{"compound": "bixbyite In2O3", "space_group": "Ia-3", "system": "Ga on In's site next to N on O's site, charge +3, spin 1, on the In site with 6 O at a mean 2.19 Å, about C1 symmetry, nucleus: In with 5 O at 2.09 to 2.17 Å, 2.87 Å from the atom with the most spin", "method": "PBEsol on HSE06 geometries", "remark": "the ground state is unsure; the isotropic part lacks core polarization", "¹¹⁵In isotropic hyperfine constant [MHz]": -0.54, "anisotropic ¹¹⁵In hyperfine interaction constant b (A∥ = a + 2b) [MHz]": 2.96}
{"compound": "atomic F adsorbed on Si-terminated tetragonal WSi2(112) precovered with 14.5 F per nm²", "system": "A = 1.24 nm²", "method": "r²SCAN+rVV10//rev-vdW-DF2", "remark": "the same calculation in rev-vdW-DF2 missed its lab check on clean surfaces; the surface itself rearranges; the layer rearranges into a lower form than its reference; may include a further rebuilding of the surface", "E_ads (negative if bound) [eV]": -4.33, "change in adsorption energy relative to the clean surface (positive = weaker binding) [eV]": 1.28}
{"compound": "zinc-blende GaAs", "space_group": "F-43m", "system": "N on As's site next to S on As's site, charge 0, spin 1/2, about Cs symmetry, nucleus: Ga with 1 N at 2.08 Å, 2 As at 2.55 Å and 1 S at 2.72 Å, with the most spin", "method": "DD-PBE0 on HSE06 geometries", "remark": "this charge is never the stable one; probably depends on the cell's size", "net spin within the atom's Voronoi cell [electrons]": 0.188}
{"compound": "(100) silicon with a 2×1 dimer reconstruction and every dimer atom singly H-terminated", "system": "etch step H(g) → H (on the site's neighbour Si), with none of the surface's bonds parted, though Si-Si is stretched to 2.9 Å (the first reaction of H• near the C-Si back bond of (*Si)2(*SiH)CH; C in place of the reacting Si atom), in-plane cell area of 1.18 nm²", "method": "r²SCAN+rVV10", "dipole change Δμ per cell along the outward surface normal (adsorbed-product state minus starting surface) [e Å]": -0.06}
{"compound": "bare hexagonal-structure La2O3(0001) slab", "system": "band of the rock of CH3 bonded to N (mixed with the skeletal bend at N bonded to two C and two La; the 4th highest in wavenumber of 4 such; one mode per cell) at the reacting site after the step SiMe3(NMe2) → SiMe3* + NMe2*, simulation cell of 1.2 nm²", "method": "r²SCAN+rVV10", "remark": "not checked against measurements; the product may have lower forms", "per-cell infrared absorption intensity for light polarized normal to the surface [km/mol]": 1.8}
{"compound": "hydroxylated tetragonal SrTiO3(001) with SrO termination (OH bridging two Sr: 3.3 nm⁻², lattice OH: 3.3 nm⁻²)", "system": "etch step *Ti + *OH + HF(g) + NH3(g) → *Ti-F + H2O(g) + NH3(g) (HF turning OH into H2O, with NH3 as the proton's relay, with its F going to Ti), cell area 1.21 nm²", "method": "RPBE//r²SCAN+rVV10", "remark": "not checked against measurements; a higher saddle may lie on the way; the saddle covers only a later part of the step; the surface is metastable, as it has a lower form", "activation energy from the initial state [eV]": 0.82, "transition state energy with respect to the separated reactants [eV]": -0.66}
{"compound": "Ga2O3 in the amorphous phase", "system": "Ga atom (neighbours O at 1.83, 1.85, 1.90, 1.99 and 2.08 Å; nearest metal Ga at 2.69 Å; 4.86 Å from the defect) at an O vacancy holding one H (charge 0; as H on metal; the missing O was bonded to 3 Ga; nearest metals Ga at 1.9 Å, Ga at 2.1 Å, Ga at 2.1 Å, Ga at 3.1 Å and Ga at 3.6 Å)", "method": "LAK on r²SCAN geometries", "remark": "a learned potential made the glass; this form is never the stable one in HSE06", "s contribution to the local spin moment in the PAW sphere [electrons]": 0.006, "p component of the local spin magnetization in the PAW sphere [electrons]": 0.005, "d-orbital spin population in the atom's PAW sphere [electrons]": 0.001}
{"compound": "a-InGaZnO (In:Ga:Zn = 2:1:2)", "system": "O atom (bonded to 1 In and 2 Zn; 3.96 Å from the defect) at interstitial H (charge -1; as a hydroxyl; nearest metals Zn at 2.4 Å, In at 2.5 Å, Zn at 2.7 Å, In at 2.9 Å and In at 3.0 Å)", "method": "DFT-r2SCAN", "remark": "such values missed their lab check; a learned potential made the glass; it may ionize in a larger cell; metals trap two of the electrons, and in HSE06 such forms are almost never as stable as charge +1", "¹⁷O NMR quadrupolar coupling parameter C_Q [MHz]": 5.21, "electric field gradient asymmetry parameter": 0.55}
{"compound": "NaCl-type AlN with 8.33% Be and 8.33% Hf substitution on the cation sublattice", "system": "0 GPa, Al40Be4Hf4N48 quasirandom supercell, single configuration", "method": "DFT-PBEsol", "remark": "not checked against measurements", "a [Å]": 4.096}
{"compound": "gas-phase dissociative ionization e⁻ + SbMe2Ph → SbMe2⁺ + Ph + 2 e⁻", "method": "CCSD(T)//ωB97X-D3(BJ)", "remark": "not checked against measurements", "thermochemical onset at 0 K [eV]": 10.49}
{"compound": "reaction of H3O⁺(aq) with the SiGe model cluster GeH2(OH)-SiH3 that hydrolyzes the Ge–Si bond", "system": "3 additional explicit H₂O, etchant at 1 mol L⁻¹, alternative pathway (associative) rather than the lowest found", "method": "ωB97M-V/C-PCM//B3LYP-D4", "remark": "this method missed its lab check; rough, as a constrained structure stands in for a saddle; probably too high, as the hydronium must stay beside the bond; ωB97M-V's barriers for Ge and SiGe are far above those from measured etch rates", "ΔG‡ at 25 °C (maximum rise in G from the reactants or any prior minimum) [kJ mol⁻¹]": 217.2}
{"compound": "non-crystalline Al2O3 layer over a non-crystalline InGa3Zn2O8 underlayer", "system": "O atom (bonded to 3 Al at 1.78 to 1.81 Å; 2.6 Å from the defect's centre; 5.3 Å into the amorphous Al2O3 from the other interface) at an O vacancy with added N (charge -1; 5.4 Å into the amorphous Al2O3 from the interface) in a stack", "method": "DFT-HSE06", "remark": "one small model of the interface; includes a wider rearrangement of the stack", "IAO partial charge on O in the ground state [e]": -0.89}
{"compound": "gas-phase negative ion formation via e⁻ + MgH(NiPr2) → Mg(NiPr2)⁻ + H", "method": "PBE0-D3(BJ)//ωB97X-D3(BJ)", "remark": "not checked against measurements", "thermochemical onset at 0 K [eV]": 1.89}
{"compound": "amorphous In-Ga-Zn oxide (In:Ga:Zn = 1:4:1)", "system": "Zn atom (bonded to 4 O at 1.91 to 2.20 Å), defect-free, quenched sample 4", "method": "HSE06 on r²SCAN geometries", "remark": "such values missed their lab check; a learned potential made the glass", "⁶⁷Zn NMR quadrupolar coupling parameter C_Q [MHz]": 32.3}
{"compound": "CH3CH2I(ads) on Cl-precovered Ru(0001) with an Cl areal density of 5.9 × 10^14 cm⁻²", "system": "A = 1.02 nm²", "method": "optB88-vdW//rev-vdW-DF2", "remark": "the same calculation in rev-vdW-DF2 missed its lab check on clean surfaces", "E_ads (negative if bound) [eV]": -1.24, "change in adsorption energy relative to the clean surface (positive = weaker binding) [eV]": 0.16}
{"compound": "(V_N + 2H) defect near the interface of Si3N4 with the Si(001) substrate", "system": "depth in a-Si3N4 = 0.3 Å, relative to interface 1", "method": "DFT-r2SCAN", "remark": "one site in one model; the same calculation in HSE06 missed its lab check", "Et − Ev (+1/-1), Si [eV]": 0.69}
{"compound": "ligand substitution [VO(H2O)5]²⁺ + SO4²⁻ ⇄ [VO(SO4)(H2O)4]⁰ + H2O in aqueous medium", "system": "ligand, in any protonation state: sulfate", "method": "r²SCAN-D4/SMD//B3LYP-D4 with no outer waters", "remark": "the same calculation in ωB97M-V/SMD missed its lab check; the method's mean absolute error on like measurements is 10.1 log units", "log10 of the stability constant at 25 °C": 17.0}
{"compound": "otherwise H-covered AlN(0001)", "system": "reaction B(C2H5)3(g) + NH2* → NH(B(C2H5)2)* + C2H6(g) (exchange with a surface group; the two bonds swap partners) at a surface Al atom, H on three top atoms in four, a neighbouring Al bears H, 1.00 nm² cell", "method": "RPBE//r²SCAN+rVV10", "remark": "not checked against measurements; the surface rearranged as it relaxed", "forward barrier from the adsorbed state [eV]": 1.39, "TS energy relative to isolated reactants [eV]": 1.98, "reverse barrier from the adsorbed products [eV]": 2.57, "largest energy rise from any state to any later state along the reaction coordinate, including product desorption [eV]": 1.98}
{"compound": "Pt(111) (clean surface)", "system": "ordered monolayer of the sulfonic acid C8H18O3S (R-SO3H → RSO3* + ½ H2, R = octyl), packing density 3.75 molecules/nm², 1 per supercell", "method": "BEEF-vdW on rev-vdW-DF2 geometries", "remark": "not checked against measurements", "energy change per molecule on reaction of the gas with the uncoated surface (negative if energy is released) [eV]": -0.59, "surface work function prior to functionalisation [eV]": 5.92}
{"compound": "decomposition of SiHCl3* to SiCl3* + H* over silicon-terminated TaSi2(10-12) with preadsorbed fluorine (15.7 atoms/nm²)", "system": "A = 1.53 nm²", "method": "RPBE//rev-vdW-DF2", "remark": "the layer has a lower arrangement that the search missed; the surface itself rearranges; counts from the reactant's rearranged layer; the top may be too high, as its layer is in a higher form than the reactant's; the search may have missed a lower arrangement of the layer; may include a further rebuilding of the surface", "transition-state energy relative to the gas-phase reactant [eV]": 2.65}
{"compound": "Ni(CH2CHCH2)2* → Ni(CH2CHCH2)(CH2CCH2)* + H* over Ni-terminated δ-Ni2Si(100) (axes b < a < c) in the presence of 5.7 Cl per nm²", "system": "A = 1.05 nm²", "method": "r²SCAN+rVV10//rev-vdW-DF2", "remark": "the same calculation in rev-vdW-DF2 missed its lab check on clean surfaces' barriers; the layer rearranges into a higher form than its reference, and a lower one may exist; DFT didn't follow the whole path; it binds differently on the clean surface", "transition-state destabilization relative to the clean surface, both energies referenced to the gas (positive = less stable) [eV]": 1.53}
{"compound": "surface-hydroxylated bixbyite-structured Y2O3(111) bearing 3.1 bridge-bonded OH per nm²", "system": "surface Y atom (bonded to 5 O, and to S of the adsorbate; 1.5 Å below the adsorbate-free surface's top heavy atom) beside reacted EtSH (split into C2H5S (on Y) and H (on O)), 0.52 nm⁻² coverage", "method": "r²SCAN ΔSCF on r²SCAN+rVV10 geometries", "remark": "its lab check passed, but had no case like this; its calibration, in a metal, may not carry over; other products may be lower; less sure for a transition metal in a compound", "binding energy Eb of the yttrium 3d5/2 level with respect to the vacuum level of the surface without adsorbates (calibrated to one measured line) [eV]": 160.23}
{"compound": "monoclinic hafnium oxide", "system": "Hf-site In paired with Hf-site Lu, μ_tot(q = -1) = 1 μB, μ_tot(q = -2) = 0 μB, q = -1 in a metastable atomic configuration", "method": "DFT-r2SCAN", "remark": "one charge is never the lowest (negative U); the pair isn't bound at some charges; depends on the cell's size; the host also self-traps holes; such energies were too low in their lab check", "vertical hole photoionization energy of the defect in charge state -1 [eV]": 0.60}
{"compound": "amorphous In-Ga-Zn oxide (In:Ga:Zn = 5:1:6)", "system": "Zn atom (bonded to 4 O; 2.90 Å from the defect) (the lower in coupling of 2 such) at interstitial H (charge -1; as H on metal; nearest metals Zn at 1.7 Å, Zn at 1.8 Å, Zn at 2.9 Å, Zn at 2.9 Å and In at 3.1 Å)", "method": "DFT-r2SCAN", "remark": "such values missed their lab check; a learned potential made the glass; usually not the lowest form at this charge", "⁶⁷Zn NMR quadrupolar coupling parameter C_Q [MHz]": -12.2, "electric field gradient asymmetry parameter": 0.81}
{"compound": "zinc-blende indium antimonide", "space_group": "F-43m", "system": "In-site Ag", "method": "r²SCAN+rVV10", "shortest Ag–Sb bond length, q = 0 [Å]": 2.68, "Ag off-site displacement, q = 0 [Å]": 0.08, "shortest Ag–Sb bond length, q = -1 [Å]": 2.68, "Ag off-site displacement, q = -1 [Å]": 0.05, "shortest Ag–Sb bond length, q = -2 [Å]": 2.68, "Ag off-site displacement, q = -2 [Å]": 0.04}
{"compound": "one Re atom on free-standing monolayer h-BN with a 21.8° tilt boundary of pentagons and heptagons, with N-N bonds", "system": "where it lands from above", "method": "r²SCAN+rVV10", "atoms-in-molecules (AIM) charge on Re [e]": 0.04, "Hirshfeld spin moment of Re [Bohr magnetons]": 4.91, "net spin magnetization [Bohr magnetons]": 5, "shortest Re-N distance [Å]": 3.19, "shortest Re-B distance [Å]": 3.49}
{"compound": "Cr adatom on a free-standing 1T-ZrS2 monolayer containing a single top-layer S vacancy", "method": "HSE06+rVV10 on r²SCAN+rVV10 geometries", "remark": "the same calculation in r2SCAN+rVV10 missed its lab check", "relative energy of the permeation transition state (reference: isolated atom) [eV]": -0.53, "ΔE_min (ref. adatom on pristine sheet) [eV]": -0.01, "ETS for penetration vs. adatom on the pristine sheet [eV]": 1.97}
{"compound": "an O vacancy with added H near the interface of amorphous Al2O3 on β-Ga2O3(-201)", "system": "6.0 Å into the β-Ga2O3 from interface 1", "method": "DFT-HSE06", "remark": "one site in one model; the passivant doesn't stay bonded at the defect; not checked against measurements", "binding energy Eb referenced to an isolated H atom, positive for a bound state, with the defect charge unchanged at +2 [eV]": 1.29}
{"compound": "amorphous In-Ga-Zn oxide (In:Ga:Zn = 3:1:2)", "system": "O atom (bonded to 2 In and 2 Zn; 3.91 Å from the defect) at interstitial H (charge +1; as a hydroxyl; nearest metals Zn at 2.4 Å, In at 2.5 Å, Zn at 2.7 Å, In at 2.8 Å and Ga at 2.8 Å)", "method": "HSE06 on r²SCAN geometries", "remark": "such values missed their lab check; a learned potential made the glass", "¹⁷O NMR quadrupolar coupling parameter C_Q [MHz]": 1.53}
{"compound": "alpha-gallium nitride", "system": "Ga-site Ca paired with Ga-site Ca, charge -1, spin 1/2, about Cs symmetry, nucleus: N with 2 Ga at 1.91 Å and 2 Ca at 2.24 to 2.29 Å, with the most spin", "method": "r²SCAN on HSE06 geometries", "remark": "in a test radical the isotropic part was over 25% off the all-electron value", "isotropic part of the nitrogen-14 hyperfine tensor [MHz]": 44.8, "¹⁴N anisotropic hyperfine constant b (A∥ = a + 2b) [MHz]": 35.6}
{"compound": "adsorbate-free cubic-phase TaN(100) with structural distortion", "system": "surface Ta atom (bonded to 5 N, and to Cl of the adsorbate; 0.6 Å below the adsorbate-free surface's top heavy atom; one of 5 alike) beside intact adsorbed Si2Cl6, 0.65 nm⁻² coverage", "method": "r²SCAN ΔSCF on r²SCAN+rVV10 geometries", "remark": "its lab check passed, but had no case like this; the thin slab distorts; the surface is metastable, as it has a lower form; partly dissociated, with a bond stretched by over 18%; the slab is probably too thin, so it may be 0.4 eV off; its calibration, in a metal, may not carry over", "Ta 4f7/2 BE (vs. EF, one-point calibration to experiment) [eV]": 23.99}
{"compound": "wurtzite BeO", "space_group": "P63mc", "system": "Na on Be's site, with the pure elements as reservoirs", "method": "DFT-HSE06", "remark": "a lower state may be missing; not checked against measurements", "energy of defect formation with the Fermi level at the gap centre [eV]": 3.81, "preferred defect charge q with the electron chemical potential at mid-gap [e]": -1, "formation energy at the VBM for charge state +1 [eV]": 6.86, "formation energy at the VBM for charge state 0 [eV]": 7.50, "formation energy at the VBM for charge state -1 [eV]": 8.60}